Computed values

Pca2₁ ZrO<sub>2</sub> with 3.12% Al on cation sites and 1.56% Cl on anion sites, cell and ions relaxed to zero stress, single Zr<sub>31</sub>AlO<sub>63</sub>Cl SQS cell
functional: HSE06 on r²SCAN+rVV10 geometries
remark: not checked against measurements
calculated bandgap (counting any defect levels): 5.47 eV